Computed values

When SbOBr (P4/nmm) (+4.5% biaxial strain in the (001) plane, other dimensions held) is calculated with HSE12, the theoretical smallest direct gap is 2.950 eV and the hole mass (harmonic mean over directions) is 0.843 m_e.

We ran ωB97X on Mg₂Hg₂SSe₃ (P3m1) and found that its theoretical smallest direct gap is 5.265 eV.

We ran HSE06+D3 on C₆H₁₈SSi₂ (C2/c) (at 8 GPa) and found that its theoretical smallest direct gap is 5.978 eV.

When Cd₃Zn₂STe₄ (Cm) (at 2 GPa) is calculated with HSE06, the theoretical smallest direct gap is 1.712 eV and the hole mass (harmonic mean over directions) is 0.264 m_e.

When hydrogen bromide phase III is calculated with GW (G₀W₀@PBE), the theoretical smallest direct gap is 7.164 eV.

When strontium tantalum hydride (SrTaH₇) (P2₁/m) (at 9 GPa) is calculated with HSEsol, the theoretical smallest direct gap is 2.037 eV.

We ran HSE06 on rubidium aluminum bismuth hydride (RbAlBiH) (R3m) and found that its theoretical smallest direct gap is 1.270 eV.

When double perovskite strontium aluminum niobate is calculated with HSE06, the theoretical smallest direct gap is 4.610 eV.

When C₁₀H₄Cl₂N₂S (P1̄) (at 6 GPa) is calculated with B1WC, the theoretical smallest direct gap is 1.940 eV.

When mercury magnesium zinc sulfide (Hg₂MgZn₃S₆) (Pm) is calculated with r2SCAN, the theoretical smallest direct gap is 1.246 eV.

When ordered GaTe₀.₂₅S₀.₇₅ (Pm) (+3.38% shear strain between [100] and [010]) is calculated with OFR2, the theoretical smallest direct gap is 1.250 eV.

We ran HSE06 on YGaI₂Cl₂ (P1̄) and found that its theoretical smallest direct gap is 2.511 eV and its hole mass (harmonic mean over directions) is 0.770 m_e.

When FeC4O4 (Ibam) (-2% uniaxial strain along [100]) is calculated with HSE06, the theoretical smallest direct gap is 3.093 eV.

We ran PBEsol on Cs₂LiAgBr₂Cl₂ (Pmm2) and found that its theoretical smallest direct gap is 3.027 eV.

When LiHfIrSn intermetallic (F4̄3m) is calculated with HSE06, the theoretical smallest direct gap is 2.941 eV, the hole mass (harmonic mean over directions) is 0.579 m_e, the shear modulus (Hill average) is 89.39 GPa, the Young's modulus (Hill average) is 226.5 GPa, the elastic constant C11 is 240.5 GPa and the elastic constant C12 is 122.5 GPa.

We ran B3PW91 on CuGaTeS (Cc) (-1% biaxial strain in the (001) plane) and found that its theoretical smallest direct gap is 1.957 eV.

When C₆H₂B₂Cl₂O₄ (P1̄) is calculated with HSE06+D3(BJ), the theoretical smallest direct gap is 4.584 eV.

We ran PBEsol on strontium selenide (Pm3̄m) (on the lattice of BaSe) and found that its theoretical smallest direct gap is 1.312 eV. Experiment gives unstrained SrSe (NaCl type, Fm-3m) a smallest direct gap of 4.47 eV (single crystal, 2 K, direct gap at X point).

We ran HSE06+D3 on InSb₃S₂Te₄ (Pm) (+1% biaxial strain in the (001) plane) and found that its theoretical smallest direct gap is 1.079 eV, its energy relative to the unstrained cell is 1.225 meV/atom and its mean in-plane stress, positive in tension is 0.663 GPa.

We ran HSE06 on yttrium gallium aluminum nitride (YGa₅AlN₇) (R3m) (on the lattice of YSc5AlN7) and found that its theoretical smallest direct gap is 1.668 eV.

We ran DSH on C₄H₅N₃O₅ (P1̄) (-0.75% biaxial strain in the (001) plane) and found that its theoretical smallest direct gap is 5.572 eV.

We ran M05 on ScGeIO₆ (P312) (remark: doubtful: the cell's symmetry or starting geometry may have kept it from a lower structure) and found that its theoretical smallest direct gap is 3.902 eV and its median energy of the optical transitions is 9.929 eV.

When CH₇Al₃O (P1̄) is calculated with HSE06+D3(BJ), the theoretical smallest direct gap is 3.095 eV.

We ran HSE06 on lead aluminum niobium oxide (Pb₂AlNbO₆) (Fm3̄m) and found that its theoretical smallest direct gap is 3.760 eV and its hole mass (harmonic mean over directions) is 0.424 m_e.